With ωB97X-D3(BJ), we obtain for the Ga(C2H5)2(NH2) + NH3 → Ga(C2H5)(NH2)2 + C2H6 TS (protolysis, gas phase) (reaction path with spin multiplicity 1) a d(Ga–C) of the breaking bond of 2.26 Å, a Mayer bond order of the breaking Ga–C bond of 0.50, a d(H–N) of the breaking bond of 1.31 Å, a Mayer bond order of the breaking H–N bond of 0.41, a bond-forming Ga···N distance of 2.00 Å and a Ga–N Mayer bond order (forming bond) of 0.65.

With ωB97X-D3(BJ), we obtain for the Ga(CH3O)2(CH3) + CH3OH → Ga(CH3O)3 + CH4 TS (protolysis, gas phase) (reaction path with spin multiplicity 1) a d(Ga–C) of the breaking bond of 2.19 Å, a Mayer bond order of the breaking Ga–C bond of 0.60, a d(H–O) of the breaking bond of 1.25 Å, a Mayer bond order of the breaking H–O bond of 0.41, a bond-forming Ga···O distance of 1.94 Å and a Ga–O Mayer bond order (forming bond) of 0.61.